Formula	Space group	Case	Method	Remark	Result	expt.
ordered Ta0.5Nb0.5Al5	P312, trigonal	biaxially strained by +2.25% in the (0001) plane	rev-vdW-DF2	doubtful	average DOS within approximately ±0.4 eV of the Fermi level 0.450 states/eV per atom	-
Hf3S2Se2Te2	-	2D form, biaxially strained in plane by -1%	PBEsol	-	workfunction 4.95 eV	-
ordered Ba0.5Sr0.5Nb2O6	P2/m, monoclinic	-	RPBE	doubtful	electron effective mass m* 4.59 m_e	-
In3PAsSb	Imm2	+0.75% biaxial strain in the (001) plane	PBE	-	ΔE vs. the undeformed cell 0.514 meV per atom; ⟨σ∥⟩ (tension positive) 0.500 GPa	-
ordered Zr0.5Ti0.5CoBi	P-4m2, tetragonal	-	r2SCAN	doubtful	mean electronic dielectric constant ε∞ 19.73; isotropically averaged refractive index n(λ → ∞) 4.441	-
In4Ga3P6As	R3m, rhombohedral	-	PET-OMat-S (machine-learned potential)	-	atomic volume 24.5 Å³/atom	-
CrMoN2	P-3m1, trigonal	25% unlike-species pairs, P-3m1 ordering	PBEsol	doubtful: the cells may differ in a second way, such as a distortion that only some of them made, so their differences needn't come from the stated change	average DOS within approximately ±0.4 eV of the Fermi level 0.648 states/eV per atom; energy relative to the ordered Cm structure -10.98 meV per atom	-
ScSbSeTe2	-	2D form	r2SCAN	doubtful: it includes the strain energy of another functional's geometry	heat of formation -0.84 eV atom⁻¹	-
Mg14SnSb	Amm2, orthorhombic	biaxially strained by -1.2% in the (001) plane	PBEsol	-	lattice parameter a 9.962 angstrom; lattice constant b 6.713 angstrom; c 10.71 angstrom; density 2.693 g/cc; mean nearest-neighbour distance 3.092 angstrom; shortest Sn–X distance (X in the first shell) 3.098 angstrom	-
TiMoN2O2	C2/m	+1% biaxial strain in the (010) plane, other dimensions held	PBE	-	electron effective mass m* 0.97 m_e	-
ordered CdSe0.5Te0.5	P3m1, trigonal	biaxially strained by +0.8% in the (0001) plane	PET-OMat-S (machine-learned potential)	-	atomic volume 33.4 Å³/atom	-
Fe2CoNi	P4/mmm, tetragonal	-1.5% strain applied along the [100] axis	PBEsol	-	atomic volume 10.8 Å³/atom	-
Nb2W2Mo3	R3m, rhombohedral	under 5 GPa pressure	PBEsol	-	lattice parameter a 2.995 angstrom; c 43.53 angstrom; density 12.39 g/cc; mean nearest-neighbour distance 2.672 angstrom; shortest Nb–X distance (X in the first shell) 2.703 angstrom; maximum first-shell Nb–neighbour separation r_max 2.995 angstrom	-
ordered Ge1.5Si1.5N4	R3, rhombohedral	under +4.5% shear between [0001] and [11-20]	GLLB-SC	doubtful	hole conductivity effective mass (directional harmonic mean) 1.393 m_e	-
ordered Sc0.875In0.125N	C2/m, monoclinic	-	r2SCAN+D3(BJ)-ATM	-	calculated electronic band gap 0.83 eV	-
rhombohedral BaTiO3	-	-	HSE03	-	calculated electronic band gap 3.51 eV	BaTiO3 (tetragonal, P4mm): band gap = 3.2 eV
AlSe	C2/m, monoclinic	-	r2SCAN+D3(BJ)	-	minimum optical phonon frequency ω_min at the Γ point (imaginary modes negative) 116.2 cm-1	-
B3PAsSb	P3m1, trigonal	-	PBEsol	-	transverse sound velocity vt of the polycrystalline aggregate 4.770 km s⁻¹; Debye temperature ΘD from the average sound velocity 643.1 K	-
Ta6NiZn	Pm-3, cubic	-	PET-OMat-S (machine-learned potential)	-	arithmetic mean of the Voigt and Reuss shear moduli 81.34 GPa; Hill-averaged Young's modulus 211.9 GPa; C11 359.3 GPa; C12 88.43 GPa; C44 57.08 GPa	-
Zn5Se2Te3	I-4m2	+3% uniaxial strain along [001]	LDA	-	atomic volume 25.7 Å³/atom	-
Na2CO3	C2/m	-2.4% biaxial strain in the (001) plane	LDA	-	ΔE vs. the undeformed cell 5.487 meV per atom; ⟨σ∥⟩ (tension positive) -3.487 GPa	-
zinc blende CdS	-	-	PBE	-	lattice parameter a 5.936 angstrom; density 4.588 g/cc; mean nearest-neighbour distance 2.570 angstrom; shortest S–X distance (X in the first shell) 2.570 angstrom; maximum first-shell S–neighbour separation r_max 2.570 angstrom	a = 5.832 Å (cubic, 300 K), density = 4.83 g/cm³ (cubic, 298 K)
NiW2	Fm-3m, cubic	-	PET-OMat-S (machine-learned potential)	doubtful: the cell is unstable against strain in DFT	C11 258.4 GPa; C12 217.5 GPa; C44 -32.16 GPa	-
wurtzite CdTe	P63mc	-	PBEsol	-	density 5.821 g/cc; mean nearest-neighbour distance 2.811 angstrom; lattice parameter a 4.585 angstrom; c 7.521 angstrom; ⟨d⟩ from the Te site to its 4 NNs 2.812 angstrom	density = 5.9 g/cm³ (wurtzite, 300 K), a = 4.57, c = 7.47 Å (wurtzite, 298 K)